| Crystal | Symmetry | Functional | Result |
|---|---|---|---|
| MgIn2Te2Se2 | C2, No. 5 | HSE06 | computed least direct gap 1.90 eV |
| V2WO8 | Cm, No. 8 | HSE06 | computed least direct gap 2.95 eV |
| BaPt | Fm-3m, No. 225 | HSE06 | computed least direct gap 0.49 eV; computed band gap with spin-orbit coupling 0.40 eV; density 8.35 g/cm³; energy above competing phases 156 meV/atom |
| Ag2HgSiO4 | Fmm2, No. 42 | HSE06 | computed least direct gap 1.51 eV |